First-principles data

amorphous InGaZnO4 of low density (5.24 g/cm³), In atom (bonded to 5 O; 3.90 Å from the defect) at an O vacancy (charge 0; the missing O was bonded to 1 Ga and 2 Zn; nearest metals Zn at 1.4 Å, Zn at 1.6 Å, Ga at 1.6 Å, Zn at 3.5 Å and Ga at 3.6 Å) by HSE06 on r2SCAN geometries (remark: such values missed their lab check, which had only other elements; a learned potential made the glass) → ¹¹⁵In quadrupolar coupling constant C_Q -209 MHz